Calculated properties

gas-phase dissociative electron attachment e⁻ + PdCp(NH2) → Pd(NH2)⁻ + Cp by ωB97M-V//ωB97X-D3(BJ) (remark: not checked against measurements) => thermochemical threshold energy at 0 K 1.09 eV
gas-phase dissociative ionization e⁻ + BMe2(OH) → BMe(OH) + CH3⁺ + 2 e⁻ by CCSD(T)//ωB97X-D3(BJ) (remark: not checked against measurements) => thermochemical threshold energy at 0 K 14.19 eV
gas-phase ion-pair formation e⁻ + Mo(allyl) → Mo⁺ + allyl⁻ + e⁻ by r2SCAN-D4//ωB97X-D3(BJ) (remark: not checked against measurements) => thermochemical threshold energy at 0 K 8.72 eV
dissociative electron ionisation of an isolated BCl(NH₂) molecule giving neutral B(NH₂), Cl⁺ and 2 outgoing electrons by B2GP-PLYP-D3(BJ)//ωB97X-D3(BJ) (remark: not checked against measurements) => thermochemical threshold energy at 0 K 16.65 eV
the gas-phase dissociative electron attachment e⁻ + AuF2 → AuF + F⁻ by CCSD(T)//ωB97X-D3(BJ) (remark: not checked against measurements; includes a large, rough spin-orbit shift) => thermochemical threshold energy at 0 K -0.49 eV
gas-phase ion-pair formation e⁻ + Mo(iPrCp)H → Mo(iPrCp)⁺ (rearranged) + H⁻ + e⁻ by ωB97M-V//ωB97X-D3(BJ) (remark: not checked against measurements; a ground state's spin is unsure) => thermochemical threshold energy at 0 K 7.87 eV
the gas-phase dissociative electron attachment e⁻ + GeHMeCl → GeHCl + CH3⁻ by r2SCAN-D4//ωB97X-D3(BJ) (remark: not checked against measurements) => thermochemical threshold energy at 0 K 1.90 eV
the gas-phase dissociative electron attachment e⁻ + NbCl4(SMe) → NbCl4 + SMe⁻ by r2SCAN-D4//ωB97X-D3(BJ) (remark: not checked against measurements) => thermochemical threshold energy at 0 K 0.51 eV
polar dissociation of an isolated AlH₃(PH₃) molecule to AlH₂(PH₃)⁺ and H⁻ by electron impact by PBE0-D3(BJ)//ωB97X-D3(BJ) (remark: not checked against measurements) => thermochemical threshold energy at 0 K 8.80 eV
polar dissociation of an isolated CH₂F molecule to CH₂⁺ and F⁻ by electron impact by B2GP-PLYP-D3(BJ)//ωB97X-D3(BJ) (remark: not checked against measurements) => thermochemical threshold energy at 0 K 11.99 eV
gas-phase ion-pair formation e⁻ + RuMeCl → RuMe⁺ + Cl⁻ + e⁻ by PBE0-D3(BJ)//ωB97X-D3(BJ) (remark: not checked against measurements; a ground state's spin is unsure) => thermochemical threshold energy at 0 K 7.64 eV
gas-phase ion-pair formation e⁻ + Mg(NEtMe)(OH) → Mg(NEtMe)⁺ (rearranged) + OH⁻ + e⁻ by PBE0-D3(BJ)//ωB97X-D3(BJ) (remark: not checked against measurements) => thermochemical threshold energy at 0 K 9.56 eV
gas-phase ion-pair formation e⁻ + InCl2(NMe3) → InCl2⁻ + NMe3⁺ + e⁻ by PBE0-D3(BJ)//ωB97X-D3(BJ) (remark: not checked against measurements) => thermochemical threshold energy at 0 K 5.45 eV
gas-phase dissociative electron attachment e⁻ + LaH(vinyl)2 → La(vinyl)2⁻ + H by CCSD(T)//ωB97X-D3(BJ) (remark: not checked against measurements; spin-contaminated) => thermochemical threshold energy at 0 K 2.18 eV
dissociative electron ionisation of an isolated GeF₂(OH) molecule giving neutral GeF(OH), F⁺ and 2 outgoing electrons by r2SCAN-D4//ωB97X-D3(BJ) (remark: not checked against measurements) => thermochemical threshold energy at 0 K 20.67 eV
gas-phase dissociative electron attachment e⁻ + SnMe3(OMe) → SnMe2(OMe) + CH3⁻ by ωB97M-V//ωB97X-D3(BJ) (remark: not checked against measurements) => thermochemical threshold energy at 0 K 2.89 eV
polar dissociation of an isolated AlCl₂(AsH₃) molecule to AlCl(AsH₃)⁺ and Cl⁻ by electron impact by CCSD(T)//ωB97X-D3(BJ) (remark: not checked against measurements) => thermochemical threshold energy at 0 K 7.49 eV
gas-phase dissociative ionization e⁻ + GeH2Me2 → GeH2Me⁺ + CH3 + 2 e⁻ by B2GP-PLYP-D3(BJ)//ωB97X-D3(BJ) (remark: not checked against measurements) => thermochemical threshold energy at 0 K 10.58 eV
gas-phase dissociative ionization e⁻ + BCl(OMe) → BCl⁺ + OCH3 + 2 e⁻ by PBE0-D3(BJ)//ωB97X-D3(BJ) (remark: not checked against measurements) => thermochemical threshold energy at 0 K 13.97 eV
gas-phase electron-impact dissociative ionization e + SnF₃I → SnF₂I⁺ + F + 2e by ωB97M-V//ωB97X-D3(BJ) (remark: not checked against measurements) => thermochemical threshold energy at 0 K 13.48 eV
the gas-phase dissociative ionization e⁻ + SiHBrI2 → SiBrI2⁺ + H + 2 e⁻ by r2SCAN-D4//ωB97X-D3(BJ) (remark: not checked against measurements) => thermochemical threshold energy at 0 K 10.80 eV
gas-phase EI fragmentation of In(allyl) giving In⁺ + allyl• + 2e⁻ by CCSD(T)//ωB97X-D3(BJ) (remark: not checked against measurements; a structure keeps a stray imaginary mode) => thermochemical threshold energy at 0 K 7.67 eV
the gas-phase dissociative ionization e⁻ + ZrCl3(O2CH) → ZrCl2(O2CH)⁺ + Cl + 2 e⁻ by B2GP-PLYP-D3(BJ)//ωB97X-D3(BJ) (remark: not checked against measurements) => thermochemical threshold energy at 0 K 11.77 eV
gas-phase DEA reaction GeH₂(GeH₃) + e⁻ → GeH(GeH₃) + H⁻ by r2SCAN-D4//ωB97X-D3(BJ) (remark: not checked against measurements) => thermochemical threshold energy at 0 K 1.97 eV
gas-phase dissociative electron attachment e⁻ + AlF3(NHMe2) → AlF2(NHMe2)⁻ (as loosely held pieces) + F by ωB97M-V//ωB97X-D3(BJ) (remark: not checked against measurements) => thermochemical threshold energy at 0 K 6.11 eV
gas-phase dissociative electron attachment e⁻ + CuCp(PF3) → CuCp + PF3⁻ by ωB97M-V//ωB97X-D3(BJ) (remark: not checked against measurements) => thermochemical threshold energy at 0 K 2.09 eV
gas-phase DEA reaction CF₃CH₂I + e⁻ → CF₃CHI + H⁻, parent molecule: 1,1,1-trifluoro-2-iodoethane by r2SCAN-D4//ωB97X-D3(BJ) (remark: not checked against measurements) => thermochemical threshold energy at 0 K 3.34 eV
gas-phase DEA reaction HfCl(OH)₃ + e⁻ → Hf(OH)₃ + Cl⁻ by PBE0-D3(BJ)//ωB97X-D3(BJ) (remark: not checked against measurements) => thermochemical threshold energy at 0 K 1.78 eV
gas-phase DEA reaction MoF₅(OH) + e⁻ → MoF₄(OH)⁻ + F by ωB97M-V//ωB97X-D3(BJ) (remark: not checked against measurements) => thermochemical threshold energy at 0 K 0.33 eV
gas-phase dissociative ionization e⁻ + Zn(CH2tBu)Cl → Zn(CH2tBu)⁺ + Cl + 2 e⁻ by B2GP-PLYP-D3(BJ)//ωB97X-D3(BJ) (remark: not checked against measurements) => thermochemical threshold energy at 0 K 11.28 eV
the gas-phase dissociative ionization e⁻ + BF2Cl → BFCl⁺ + F + 2 e⁻ by CCSD(T)//ωB97X-D3(BJ) (remark: not checked against measurements) => thermochemical threshold energy at 0 K 15.09 eV
the gas-phase dissociative ionization e⁻ + SiMe → Si + CH3⁺ + 2 e⁻ by r2SCAN-D4//ωB97X-D3(BJ) (remark: not checked against measurements) => thermochemical threshold energy at 0 K 12.98 eV